Computed values

crystal, space group, system, method, remark, result
interstitial O in amorphous In-Ga-Zn oxide (In:Ga:Zn = 1:2:1), -, mean over sites, HSE06, "a learned potential made the glass; not checked against measurements, and a related check on crystals missed; the RPA puts such levels lower in energy", trap depth Ec − Et (0/2-) 1.14 eV
gas-phase dissociation SiH2MeCl → SiH2Me + Cl, -, -, ωB97M-V//ωB97X-D3(BJ), not checked against measurements, bond dissociation energy (BDE) at 0 K 4.87 eV
Mo, Im-3m, "step along [-111] on the (211) surface, unreconstructed, one layer high, from the vicinal (734) surface with terraces 15.5 Å wide", RPBE on rescaled PBEsol geometries, such dipoles came out smaller than the few measured ones, step-induced dipole moment μ per edge repeat (μ > 0 lowers the work function) -0.045 D
clean Ru(0001), -, "trimethoxy(propyl)silane adsorbed, 1.01 nm² cell", rev-vdW-DF2//r²SCAN+rVV10, this method missed its lab check on desorption, "energy of molecular adsorption, with negative values meaning bound -1.43 eV"